Relaxed structures from a DFT study of antisite disorder in CoAl (Pm-3m); long-range order parameter 0.75, where 1 is ordered and 0 random, begun with parallel moments

They can include metastable forms, forms that only their symmetry keeps from distorting, and reference structures, such as a clean host or a free molecule. Many lattices were held, and may come from another functional. Learned potentials proposed many of the starting structures, and made any amorphous part.

A periodic cell (106 Al and 106 Co atoms, net moment 47.1 μB), relaxed in PBEsol with the lattice free:
212
Lattice="0.0047 -5.6759 11.3857 -8.5389 8.5403 5.7026 -11.4002 -8.5449 -2.8668" pbc="T T T"
Al -9.83 -7.295 -1.423
Al -5.725 -2.831 -0.162
Co -11.437 -8.527 -0.01
Co -14.192 -5.712 0.035
Co -8.672 -5.743 0.016
Co -8.471 -2.833 0.045
Al -11.567 -5.802 0.072
Al -7.085 -1.229 1.308
Co -12.981 -7.277 1.44
Al -9.998 -7.182 1.444
Al -7.124 -4.402 1.398
Al -15.664 -4.301 1.423
Al -9.971 -4.255 1.42
Al -4.245 -4.321 1.442
Al -1.402 -1.465 1.426
Al -12.837 -1.381 1.441
Al -4.264 -1.389 1.425
Al -10.045 -1.341 1.364
Al -1.522 1.29 1.404
Al -12.893 -4.159 1.47
Al -4.194 1.412 1.51
Co -11.462 -5.716 2.729
Co -11.445 -8.555 2.821
Co -8.554 -5.761 2.839
Co -14.213 -5.666 2.788
Co -5.677 -5.736 2.808
Co -11.379 -2.819 2.835
Co -5.736 -2.817 2.767
Co -2.885 -2.794 2.83
Al -8.457 -2.736 2.827
Co -2.843 -0.072 2.818
Co -17.059 -0.029 2.805
Co -11.425 0.043 2.836
Co -5.644 0.063 2.818
Co -5.671 2.854 2.817
Al -8.477 -8.6 2.857
Co -17.059 -2.872 2.867
Co -14.276 -2.815 2.868
Co -8.561 -0.052 2.886
Co -14.261 0.026 2.852
Co -8.572 2.873 2.87
Al -12.828 -9.975 4.242
Al -12.83 -7.099 4.224
Al -10.079 -4.374 4.199
Al -7.006 -4.384 4.244
Al -12.826 -4.256 4.243
Co -15.693 1.43 4.245
Al -12.845 1.473 4.247
Co -12.779 4.3 4.244
Al -10.081 -10.032 4.274
Al -10.041 -7.076 4.276
Al -7.038 -7.069 4.314
Al -15.667 -4.267 4.271
Al -4.275 -4.258 4.255
Al -18.517 -1.451 4.273
Al -15.674 -1.38 4.262
Al -12.837 -1.409 4.251
Al -10.105 -1.302 4.263
Al -6.902 -1.262 4.287
Co -4.207 -1.303 4.256
Co -1.522 -1.336 4.283
Co -4.156 1.339 4.269
Al -9.963 1.437 4.275
Al -7.074 1.449 4.274
Al -9.982 4.271 4.263
Al -7.099 4.266 4.293
Co -8.55 -8.564 5.552
Co -11.425 -8.525 5.633
Al -8.571 -2.842 5.642
Co -5.668 -2.823 5.617
Co -2.87 -2.812 5.594
Co -14.208 2.897 5.622
Co -11.437 -11.433 5.725
Co -14.302 -8.483 5.655
Co -14.229 -5.669 5.696
Co -11.44 -5.686 5.692
Co -8.568 -5.633 5.713
Co -14.23 -2.868 5.655
Co -17.078 -2.837 5.678
Co -11.379 -2.832 5.661
Co -14.236 0.006 5.652
Co -11.432 0.03 5.691
Co -8.544 -0.035 5.688
Co -11.391 2.848 5.682
Co -5.67 2.842 5.693
Co -8.547 2.869 5.668
Co -11.437 5.633 5.726
Co -8.524 5.668 5.721
Co -5.635 -5.716 5.766
Co -17.058 -0.051 5.768
Co -2.887 -0.036 5.766
Co -5.622 0.054 5.802
Al -9.93 -9.888 7.003
Al -10.045 -7.181 7.027
Al -7.195 -7.188 6.969
Al -15.576 -1.501 7.036
Al -15.602 1.463 6.981
Al -4.175 1.559 7.031
Al -12.852 -9.863 7.055
Al -12.82 -7.099 7.114
Al -15.664 -4.269 7.118
Al -12.824 -4.257 7.114
Al -10.104 -4.269 7.11
Co -4.234 -4.264 7.111
Al -6.96 -4.192 7.064
Al -1.634 -4.149 7.122
Al -4.23 -1.575 7.058
Al -18.636 -1.483 7.071
Al -12.831 -1.422 7.088
Al -7.095 -1.413 7.125
Al -12.822 1.419 7.093
Al -9.974 1.439 7.089
Al -7.183 1.493 7.061
Al -9.967 4.257 7.11
Al -7.106 4.258 7.131
Al -15.581 -7.041 7.212
Al -10.033 -1.35 7.159
Al -11.346 -11.403 8.491
Co -8.722 -11.422 8.483
Co -11.407 -8.552 8.515
Co -8.559 -8.516 8.513
Co -17.113 -5.691 8.536
Al -8.567 -5.738 8.545
Co -2.822 -5.703 8.532
Co -8.551 -2.891 8.47
Co -17.067 -2.779 8.513
Co -14.221 -2.848 8.532
Co -11.405 -2.825 8.525
Co -14.282 -0.012 8.522
Co -11.435 -0.005 8.51
Co -8.535 0.029 8.5
Al -5.569 0.051 8.505
Co -11.392 2.826 8.526
Co -8.557 5.674 8.535
Co -14.186 -8.51 8.578
Al -5.665 -8.527 8.592
Co -14.202 -5.654 8.569
Co -11.354 -5.694 8.562
Al -5.532 -5.71 8.579
Co -5.665 -2.856 8.626
Co -2.852 -2.784 8.586
Co -8.549 2.844 8.577
Co -5.676 2.804 8.567
Al -7.304 -10.149 9.92
Co -7.059 -6.997 9.854
Al -7.228 -1.41 9.927
Al -10.029 1.348 9.882
Al -12.81 1.408 9.947
Al -7.062 4.307 9.93
Al -10.03 4.369 9.859
Co -12.709 -10.039 9.986
Al -9.962 -9.842 10.008
Al -10.011 -7.175 10.038
Al -15.649 -7.092 9.972
Al -12.799 -7.119 9.973
Co -4.258 -7.13 9.966
Al -15.659 -4.268 9.96
Al -1.522 -4.273 9.98
Al -18.423 -4.173 9.951
Al -12.805 -4.241 9.969
Al -10.031 -4.177 10.02
Al -7.195 -4.211 10.037
Al -4.112 -4.207 9.999
Al -15.564 -1.502 10.033
Al -12.817 -1.416 9.953
Al -9.957 -1.425 9.951
Al -4.116 -1.386 10.01
Al -7.107 1.422 9.974
Co -5.63 -5.557 11.338
Co -11.345 -0.046 11.331
Co -11.301 2.874 11.31
Co -14.2 -8.483 11.4
Co -11.441 -8.517 11.43
Co -17.123 -5.69 11.37
Co -14.228 -5.654 11.384
Co -2.87 -5.719 11.387
Co -11.414 -5.637 11.381
Co -8.602 -5.644 11.351
Co -17.096 -2.853 11.375
Co -14.22 -2.856 11.416
Co -11.378 -2.803 11.394
Co -5.649 -0.078 11.368
Co -8.539 0.023 11.357
Al -8.671 2.827 11.434
Co -8.59 5.626 11.379
Co -8.57 -2.781 11.452
Al -5.677 -2.761 11.463
Co -2.766 -2.779 11.454
Co -14.196 -0.012 11.467
Al -12.563 1.434 12.685
Al -15.642 -7.1 12.792
Co -18.557 -4.324 12.76
Al -15.698 -4.253 12.837
Al -12.82 -4.237 12.819
Al -9.974 -4.206 12.828
Al -15.739 -1.476 12.769
Al -12.716 -1.471 12.786
Al -6.997 1.312 12.798
Co -9.949 1.359 12.831
Al -7.207 -4.263 12.886
Co -9.961 -1.265 12.853
Al -7.234 -1.338 12.917
Al -4.117 -1.333 12.916
Co -14.25 -2.789 14.235
Co -11.359 -2.815 14.237
Co -11.399 -0.019 14.252
Co -5.648 -0.004 14.277
Co -8.518 0.095 14.328
Al -8.574 2.789 14.256
Al -10.075 1.349 15.751
Al -7.031 1.386 15.752
Co -8.529 2.87 17.059
